Simulation summary

Within PBEsol, InFeVBr₆ (No. 149) (remark: not the ground state) is found to have a volume of 28.6 Å³ per atom.

Ca2PtAuP2 (P-6m2) (+3% biaxial strain in the (001) plane) was studied in HISS+SOC, where its volume equals 21.1 Å³ per atom.